Within LC-ωPBE-D3(BJ)/SMD//B3LYP-D4, the aqueous cleavage of the Si-Si bond of SiH(OH)-Si on an edge of a ten-atom cage cut from silicon and capped with H, as on a (100) face (a cluster model of silicon) by F⁻ (3 further explicit waters, etchant at 1 mol/L, associative path) (remark: this method missed its lab check; no saddle was found, so a constrained structure stands in for it) is found to have a free energy of the Si–Si cleavage transition state TS2 at 25 °C relative to the reactants at infinite separation of 68.9 kJ mol⁻¹.
the aqueous cleavage of the Sb-O bond of Sb(OH)2-OSb(OH)2 (a cluster model of the native oxide of a III-V compound of Sb) by H2O2 (keeping its O-O bond) (3 additional explicit water molecules, 1 M etchant, associative mechanism) was studied in ωB97M-V/SMD//B3LYP-D4 (remark: this method missed its lab check; no saddle was found, so a constrained structure stands in for it), where its free energy of the second transition state (Sb–O bond breaking) relative to the isolated reactants at 25 °C equals 37.7 kJ mol⁻¹.